Q: What does DFT (LDA) give for a neutral S-on-As antisite (SAs) in gersdorffite-P213 (nickel sulfarsenide) (24-atom supercell, referenced to the pure elements) (remark: doubtful: it includes the strain energy of another functional's geometry)?
A: The E_form is 0.1 eV.

Q: What does GAM give for a neutral S vacancy (site 2 of 2) in La4PtSeS2 [P2/m] (32-atom cell, from the pure elements) (remark: doubtful: it includes the strain energy of another functional's geometry)?
A: The E_form is 4.2 eV.

Q: What does r2SCAN+D3(BJ) give for a neutral Se-on-S antisite (SeS) (next to 2 Ta and 1 W) in Ta₃WS₆Se₂ [Imm2] (24-atom supercell, referenced to the pure elements)?
A: The E_form is 0.5 eV.

Q: What does PET-OMat-S (machine-learned potential) give for a neutral Co-on-Nb antisite (CoNb) in L21 NbCo₂Al (32-atom supercell, referenced to the pure elements)?
A: The E_form is 1.3 eV.

Task: estimate the TM result for a neutral Al vacancy (VAl) in Hf₂AlSi₂ [Immm] (30-atom supercell, referenced to the pure elements) (remark: doubtful: it includes the strain energy of another functional's geometry).
Answer: E_form 0.9 eV

Task: estimate the DFT-HSE06 result for a neutral N interstitial in Ca3Cu4 [R-3] (28-atom cell, Cu-rich) (remark: doubtful: it includes the strain energy of another functional's geometry).
Answer: E_form -0.1 eV

Q: What does DFT-r2SCAN give for a neutral Ga vacancy (VGa) (next to 2 As and 2 P) in Ga₂Al₂PAs₃ [Pmm2] (32-atom supercell, referenced to the pure elements)?
A: The E_form is 4.4 eV.

Task: estimate the SCAN+rVV10 result for a neutral Sb vacancy (VSb) (next to 2 Y) in Ba₃YSb₃ [C2/c] (28-atom supercell, referenced to the pure elements) (remark: doubtful: it includes the strain energy of another functional's geometry).
Answer: E_form 3.7 eV

Task: estimate the r2SCAN+SOC result for a neutral Cu-on-Al antisite (CuAl) in RhCuAl₂ [Fm3̄m] (32-atom supercell, referenced to the pure elements) (remark: doubtful).
Answer: E_form 0.9 eV

Task: estimate the DFT-HSE06 result for a neutral P vacancy (Vac_P) (9-fold site) in HfV₆P₄ [P6̄m2] (33-atom supercell, referenced to the pure elements) (remark: doubtful: it includes the strain energy of another functional's geometry).
Answer: E_form 3.9 eV

Q: What does PET-MAD-S 1.6 (machine-learned potential) give for the neutral Si self-interstitial (Siᵢ) in Y₂Ru₃RhSi₄ [P4̄m2] (30-atom supercell, referenced to the pure elements)?
A: The E_form is 2.3 eV.

Q: What does PET-OMat-S (machine-learned potential) give for a neutral Te vacancy (4-fold site) in RbTbCdTe3 [Cmcm] (36-atom cell, from the pure elements) (remark: not the ground state)?
A: The E_form is 1.9 eV.

Task: estimate the optB88-vdW result for neutral interstitial B (Bᵢ) in La₂Nb₂O₅S₂ [I4/mmm] (33-atom supercell, referenced to the pure elements) (remark: doubtful: it includes the strain energy of another functional's geometry).
Answer: E_form 1.2 eV

Task: estimate the DFT-HSE06 result for a neutral Zn vacancy (VZn) (site 2 of 2) in Cd₂HgZn₂S₅ [Cm] (30-atom supercell, referenced to the pure elements) (remark: doubtful: it includes the strain energy of another functional's geometry).
Answer: E_form 5.3 eV

Task: estimate the vdW-DF-C09 result for a neutral Ir vacancy (VIr) (5-fold site) in La₂Ir₃ZnGe₄ [C222] (30-atom supercell, referenced to the pure elements) (remark: doubtful: it includes the strain energy of another functional's geometry).
Answer: E_form 1.3 eV

Q: What does DFT-PBEsol give for a neutral Cu-on-Pt antisite (CuPt) in Pt₂CuGa [P4/mmm] (32-atom supercell, referenced to the pure elements)?
A: The E_form is 0.6 eV.